Computed values

| Crystal | Space group | Case | Functional | Binding energy of one added He atom [eV] | Volume that one added He atom takes up [Å³] | Change of the cell's net moment with one He atom added [μB] |
|---|---|---|---|---|---|---|
| hexagonal W₅N₆ | P6₃/mcm | He interstitial (Heᵢ) | r2SCAN | -1.11 | 1.8 | 0.00 |